Q: What does PBE give for W [Im-3m]?
A: The lattice parameter a is 3.183 Å.
In experiments on it, a = 3.165 Å (cubic, 293 K, asymmetric X-ray film method).

Task: estimate the PBEsol result for In3GaP4 [Amm2].
Answer: lattice parameter a 4.076 Å, b 8.167 Å and c-axis lattice parameter 11.55 Å

Task: estimate the r²SCAN result for Cd3HgS4 [Amm2].
Answer: lattice parameter a 4.174 Å, b 8.339 Å and c-axis lattice parameter 11.78 Å

Task: estimate the PBEsol result for Fe substituting for Pd (next to 4 Au and 8 Pd) in MgPd6Au [P4/mmm] (1 in 24).
Answer: lattice parameter a 3.906 Å, c-axis lattice parameter 7.833 Å, mean dopant–neighbour distance over the 12 closest atoms 2.747 Å and relative change in volume per atom -0.313 %

Task: estimate the PBEsol result for Ni2ZnGa [P4/mmm].
Answer: lattice parameter a 2.858 Å, c-axis lattice parameter 5.724 Å, density 8.970 g/cm3, mean nearest-neighbour distance 2.466 Å and minimum interatomic distance 2.457 Å

Q: What does PBE+D3(BJ) give for Se-site P in 1T-HfSe2 (1 in 18)?
A: The lattice parameter a is 3.702 Å, the c-axis lattice parameter is 6.070 Å, the mean dopant–neighbour distance over the 3 closest atoms is 2.525 Å and the relative change in volume per atom is -2.007 %.

Q: What does r²SCAN give for Hf-site Zr in Ti3HfCN3 [R3m] (1 in 4)?
A: The lattice parameter a is 3.075 Å, the c-axis lattice parameter is 30.02 Å, the mean dopant–neighbour distance over the 6 closest atoms is 2.237 Å and the relative change in volume per atom is 0.202 %.

Q: What does PBE give for P-site Si (next to 2 Nb and 4 Ta) in TaNbAsP [Cm] (25% Si)?
A: The lattice parameter a is 12.04 Å, the b is 3.417 Å, the c-axis lattice parameter is 6.864 Å, the mean dopant–neighbour distance over the 6 closest atoms is 2.579 Å and the relative change in volume per atom is 0.768 %.

Q: What does r²SCAN give for N-site C in In2NP [R3m] (1 in 7)?
A: The lattice parameter a is 3.815 Å, the c-axis lattice parameter is 19.40 Å, the mean dopant–neighbour distance over the 4 closest atoms is 2.235 Å and the relative change in volume per atom is -0.113 %.

Task: estimate the r2SCAN+D3(BJ) result for Cl substituting for S (next to 3 Mo) in TiMoS4 [P-6m2] (1 in 16).
Answer: lattice parameter a 3.248 Å, c-axis lattice parameter 12.05 Å, mean dopant–neighbour distance over the 3 closest atoms 2.494 Å and relative change in volume per atom -0.464 %

Q: What does PBEsol give for TiNbW2Al12 [I4/mmm]?
A: The lattice parameter a is 5.377 Å and the c-axis lattice parameter is 16.78 Å.

Task: estimate the PBEsol result for Ga-site Pb (next to 3 As and 1 Sb) in InGa2AsSb2 [P3m1] (1 in 8).
Answer: lattice parameter a 4.378 Å, c-axis lattice parameter 10.66 Å, mean dopant–neighbour distance over the 4 closest atoms 2.854 Å and relative change in volume per atom 3.143 %

Task: estimate the PBEsol result for Pb4GeSeTe4 [R3m].
Answer: lattice parameter a 4.416 Å, c-axis lattice parameter 54.63 Å, density 8.050 g/cm3, mean nearest-neighbour distance 3.073 Å and minimum interatomic distance 2.949 Å

Task: estimate the PBEsol result for Fe-site Ni (15-fold site) in hexagonal Fe2P (8.33% Ni).
Answer: lattice parameter a 5.720 Å, c-axis lattice parameter 3.398 Å, mean dopant–neighbour distance over the 15 closest atoms 2.651 Å and relative change in volume per atom -0.039 %

Q: What does PBE+D3(BJ) give for Mo-site Sb in TaMoS4 [P-6m2] (1 in 4)?
A: The lattice parameter a is 3.305 Å, the c-axis lattice parameter is 11.90 Å, the mean dopant–neighbour distance over the 6 closest atoms is 2.564 Å and the relative change in volume per atom is 4.020 %.

Q: What does PBEsol give for TiSi [P63/mmc]?
A: The lattice parameter a is 3.427 Å, the c-axis lattice parameter is 6.475 Å, the density is 3.829 g/cm3, the mean nearest-neighbour distance is 2.557 Å and the minimum interatomic distance is 2.557 Å.
Experiment gives TiSi (orthorhombic, Pnma) a density of 4.24 g/cm³.